* ordered MoS0.25Se1.75 in Pm, [100] axis strained uniaxially by +1.2%: PBE+D3(BJ) lattice constant a 5.710 Å, lattice constant b 3.251 Å, lattice constant c 12.62 Å, density 6.864 g/cm³, mean distance to the nearest neighbour 2.496 Å, shortest distance from Se to its first shell of neighbours 2.521 Å
* rock-salt PbTe in Fm-3m: DFT-PBEsol density 8.370 g/cm³, mean distance to the nearest neighbour 3.214 Å, lattice constant a 6.429 Å, mean distance from the Pb site to its 6 nearest neighbours 3.214 Å; vs experimental value: density = 8.2379 g/cm³ (single crystal, 303.2 K), a = 6.45 Å (286 K)
* ordered W0.25Mo0.75S2 in Pmm2: PET-OMat-S+D3(BJ) (machine-learned potential) volume 17.5 Å³/atom
* TaTiSi2 in R-3m: RPBE density of states within about 0.2 eV of the Fermi level 0.594 states/eV per atom, mean Fermi velocity 4.110 10⁵ m/s